First-principles data

Q: What does DFT-r2SCAN give for Hf2SnB [P63/mmc]?
A: The energy of formation is -0.6 eV/atom.